LaO8ScV2 [I-4m2] by DFT-PBEsol (remark: doubtful) -> m_h* (harmonic average over directions) 1.415 m_e